* Cu3Co4Si [I4/mmm]: r2SCAN-L (remark: doubtful: it relaxed to a cell whose proportions differ from the given one's by over 8%) energy of formation 0.07 eV per atom
* Sn3Pb3Se5Te [P4mm]: BLYP (remark: doubtful: it includes the strain energy of another functional's geometry) energy of formation -0.51 eV per atom
* trigonal F6PtRu [P312]: optPBE-vdW (remark: doubtful: it includes the strain energy of another functional's geometry) energy of formation -1.47 eV per atom
* TaWMo4CuIr [Pmm2]: MACE-MPA-0 (machine-learned potential) energy of formation -0.03 eV per atom